Calculated properties

1. RbSm(CO3)2 [C2/c], (001) surface, ending in O over O and O, from the bulk band edges: HSE06 (remark: 4f levels left out) CBM depth below vacuum 1.46 eV
2. BiYO3 [Pnma], Sn dopant on a Bi site, under the most favorable growth conditions for the defect: r²SCAN with HSE06 band edges defect formation energy E^f for a mid-gap Fermi level 1.56 eV
3. MoInF6 [C2/m]: r²SCAN+U+rVV10 computed minimum vertical gap between the valence and conduction bands 3.23 eV
4. Sr6RhPd [C2/m]: r²SCAN+rVV10 Sr–Rh nearest-neighbor distance 2.93 Å, Sr–Pd nearest-neighbor distance 3.01 Å
5. ZnMg2SeS2 [Cmc2_1], Li dopant on a Zn site: r²SCAN with HSE06 band edges (remark: further charges may be stable) N_unpaired (q = 0) 1, N_unpaired (q = -1) 0.00
6. Al3BC3 [P6_3cm]: r²SCAN with HSE06 band edges p-type limit of EF − EV -0.19 eV, depth of the n-type pinning level below EC -0.52 eV
7. CsSCN [Pnma], (010) surface, ending in CsSCN over CsSCN: r²SCAN+rVV10 change in distance of the outermost Cs atoms from the slab midplane on relaxation -0.03 Å, change in distance of the outermost C atoms from the slab midplane on relaxation 0.04 Å, change in distance of the outermost N atoms from the slab midplane on relaxation 0.08 Å, change in distance of the outermost S atoms from the slab midplane on relaxation -0.04 Å
8. Cu2LaO4 [I4_1/a], (2 1 1) facet, O termination above LaO, from the bulk band edges: r2SCAN valence band maximum below the vacuum level 4.82 eV